Computed values

Crystal  Symmetry  System  Functional  Remark  Result
BeGaAlTe4  I-4  -0.8% biaxial strain in the (001) plane  DFT (PBEsol)  without LO-TO splitting  top optical phonon 472 cm⁻¹
NbRu2  I4/mmm  on the lattice of MoRu2  r2SCAN meta-GGA  -  density of states within about 0.2 eV of the Fermi level 0.839 states/eV per atom; mean Fermi velocity 4.308 10⁵ m/s; Drude plasma energy (mean over directions) 6.166 eV; Drude plasma energy (in the basal plane) 7.026 eV; Drude plasma energy (along c) 3.914 eV; resistivity times mean free path, ρλ (mean over directions) 7.224 10⁻¹⁶ Ω m²
Sn7Ge3PbSi  P3m1  at 4.5 GPa  r2SCAN meta-GGA  -  change in volume -7.451 %
K2CuIrH6  P-3m1  +0.5% biaxial strain in the (0001) plane  DFT (PBEsol)  without LO-TO splitting  top optical phonon 1953 cm⁻¹
TiMoS2Te2  P3m1  -  HSE06+D3(BJ)  -  lowest optical phonon at the zone centre (negative if imaginary) 35.87 cm⁻¹
In2AlNSb2  I-4m2  -  r2SCAN meta-GGA  -  volume 26 Å³ per atom
ordered MgS0.25Te0.75  R3m  -  GW (G0W0@HSE06)  -  theoretical smallest direct gap 3.453 eV
ordered In0.25Ga0.25Al0.5N  R-3m  -3% uniaxial strain along [0001], other dimensions held  HSE06 hybrid DFT  -  theoretical band gap 3.6 eV
ordered Ga0.75Al0.25P0.75Sb0.25  R3m  on the lattice of Ga3AlP3As  r2SCAN meta-GGA  -  lowest optical phonon at the zone centre (negative if imaginary) 45.95 cm⁻¹
SrCaAgSb  F-43m  -  DFT (PBEsol)  -  shear modulus (Hill average) 25.32 GPa; Young's modulus (Hill average) 63.11 GPa; elastic constant C11 78.58 GPa; elastic constant C12 22.88 GPa; elastic constant C44 23.76 GPa; Poisson's ratio (Hill average) 0.246
SrPb5Te6  C2/m  at 1.5 GPa  DFT (PBEsol)  -  lowest optical phonon at the zone centre (negative if imaginary) 34.39 cm⁻¹
Ba2Ag2S3O  Fmmm  -  r2SCAN meta-GGA  doubtful: the cell and its end members may not have kept one structure  energy of mixing from BaAgO2 and BaAgS2 in the P4/mmm structure 91.61 meV/atom